Formula  Symmetry  Method  Result
HfCoRh4Zn2  P4/mmm  r2SCAN  main component Vzz of the EFG tensor at Hf 0.05 ×10²¹ V/m²; Hf-site field-gradient asymmetry parameter 0.00; Hf quadrupolar coupling magnitude 4.19 MHz; position of the highest-frequency peak in the hafnium NQR spectrum 0.897 MHz; main component Vzz of the EFG tensor at Co 3.95 ×10²¹ V/m²; Co-site field-gradient asymmetry parameter 0.00
hexagonal Mg3Ga2Al3  P63/mmc, #194  r2SCAN  main component Vzz of the EFG tensor at Ga -6.03 ×10²¹ V/m²; Ga-site field-gradient asymmetry parameter 0.00; Ga quadrupolar coupling magnitude 24.9 MHz; position of the highest-frequency peak in the gallium NQR spectrum 12.5 MHz; main component Vzz of the EFG tensor at Al -0.77 ×10²¹ V/m²; Al-site field-gradient asymmetry parameter 0.50
YScSe2  R-3m  r2SCAN  main component Vzz of the EFG tensor at Y -0.24 ×10²¹ V/m²; Y-site field-gradient asymmetry parameter 0.00; main component Vzz of the EFG tensor at Sc 0.01 ×10²¹ V/m²; main component Vzz of the EFG tensor at Se -0.01 ×10²¹ V/m²
C11H9F2N5OS  P-1  r2SCAN+rVV10  main component Vzz of the EFG tensor at O -13.7 ×10²¹ V/m²; O-site field-gradient asymmetry parameter 0.40; O quadrupolar coupling magnitude 8.50 MHz; position of the highest-frequency peak in the oxygen NQR spectrum 2.48 MHz; main component Vzz of the EFG tensor at S 20.2 ×10²¹ V/m²; S-site field-gradient asymmetry parameter 0.76
monoclinic NaAg2PtCl8  P2/m, #10  r2SCAN+rVV10  main component Vzz of the EFG tensor at Na 0.56 ×10²¹ V/m²; Na-site field-gradient asymmetry parameter 0.41; Na quadrupolar coupling magnitude 1.41 MHz; position of the highest-frequency peak in the sodium NQR spectrum 0.727 MHz; main component Vzz of the EFG tensor at Ag -3.87 ×10²¹ V/m²; Ag-site field-gradient asymmetry parameter 0.09
orthorhombic Y5Fe2Se2  Cmcm, #63  r2SCAN  main component Vzz of the EFG tensor at Se 3.51 ×10²¹ V/m²; Se-site field-gradient asymmetry parameter 0.29
rhombohedral K3Bi3UTe8  R-3m, #166  r2SCAN+rVV10  main component Vzz of the EFG tensor at K -0.88 ×10²¹ V/m²; K-site field-gradient asymmetry parameter 0.26; K quadrupolar coupling magnitude 1.29 MHz; position of the highest-frequency peak in the potassium NQR spectrum 0.650 MHz; main component Vzz of the EFG tensor at Bi 8.55 ×10²¹ V/m²; Bi-site field-gradient asymmetry parameter 0.72
trigonal Ba2PdPtO6  P-3m1, #164  r2SCAN  main component Vzz of the EFG tensor at Ba 17.0 ×10²¹ V/m²; Ba-site field-gradient asymmetry parameter 0.00; Ba quadrupolar coupling magnitude 96.8 MHz; position of the highest-frequency peak in the barium NQR spectrum 48.4 MHz; main component Vzz of the EFG tensor at O -13.5 ×10²¹ V/m²; O-site field-gradient asymmetry parameter 0.16